DFT results

Rh₄SrZn₈ (I4/mmm) was studied in r²SCAN, where its Rh–Zn nearest-neighbor distance equals 2.56 angstrom and its Sr–Zn nearest-neighbor distance equals 2.89 angstrom. ClH₃K₄ (Cmmm) was studied in r2SCAN+rVV10, where its K–H nearest-neighbor distance equals 2.81 angstrom and its K–Cl nearest-neighbor distance equals 3.02 angstrom. Within r²SCAN, B₆K (Pm3̄m) is found to have a shortest B–B bond length of 1.68 angstrom and a K–B nearest-neighbor distance of 3.09 angstrom. Cu₂MgSr₈ (C2/m) was studied in r²SCAN, where its Sr–Cu nearest-neighbor distance equals 3.28 angstrom and its Sr–Mg nearest-neighbor distance equals 3.62 angstrom. Ba2VS3F2 (Pnma) was studied in r²SCAN, where its V–S nearest-neighbor distance equals 2.17 angstrom and its Ba–F nearest-neighbor distance equals 2.65 angstrom. Within r2SCAN+rVV10, CeSe₈Tl₄Y₃ (R3̄m) is found to have an Y–Se nearest-neighbor distance of 2.88 angstrom, a Ce–Se nearest-neighbor distance of 2.95 angstrom and a Tl–Se nearest-neighbor distance of 3.25 angstrom. Within r2SCAN+U, LiO₅PbPu (C2/c) is found to have a Pu–O nearest-neighbor distance of 1.86 angstrom, a Li–O nearest-neighbor distance of 1.99 angstrom and a Pb–O nearest-neighbor distance of 2.30 angstrom. Within r²SCAN, Cu₄Ge₂Sr (Cmmm) is found to have a Cu–Ge nearest-neighbor distance of 2.41 angstrom and a Sr–Ge nearest-neighbor distance of 3.27 angstrom. Within r²SCAN, TlScSnF6 (P3) is found to have a Sc–F nearest-neighbor distance of 1.96 angstrom, a Sn–F nearest-neighbor distance of 2.17 angstrom and a Tl–F nearest-neighbor distance of 2.61 angstrom. Within r²SCAN, AgCa₃Ge₃ (C2/m) is found to have a shortest Ge–Ge bond length of 2.48 angstrom, an Ag–Ge nearest-neighbor distance of 2.64 angstrom, a Ca–Ge nearest-neighbor distance of 3.10 angstrom and a Ca–Ag nearest-neighbor distance of 3.14 angstrom. CsHBrCl (Ima2) was studied in r2SCAN+rVV10, where its H–Cl nearest-neighbor distance equals 1.44 angstrom, its H–Br nearest-neighbor distance equals 1.85 angstrom and its Cs–Cl nearest-neighbor distance equals 3.58 angstrom. Within r²SCAN, CoGa₃Nd₈ (P6₃mc) is found to have a Nd–Co nearest-neighbor distance of 2.75 angstrom and a Nd–Ga nearest-neighbor distance of 3.04 angstrom. As₂AuSm (Pnma) was studied in r²SCAN, where its shortest As–As bond length equals 2.58 angstrom, its Au–As nearest-neighbor distance equals 2.70 angstrom and its Sm–As nearest-neighbor distance equals 2.97 angstrom. Co5Ga (C2/m) was studied in r²SCAN, where its shortest Co–Co bond length equals 2.45 angstrom and its Co–Ga nearest-neighbor distance equals 2.52 angstrom. RhTi₂W₂ (I4/mmm) was studied in r²SCAN, where its shortest W–W bond length equals 2.68 angstrom and its Ti–Rh nearest-neighbor distance equals 2.70 angstrom. Within r²SCAN, Mg3Pt4Al7 (C2/m) is found to have a Pt–Al nearest-neighbor distance of 2.47 angstrom and a Mg–Pt nearest-neighbor distance of 2.81 angstrom.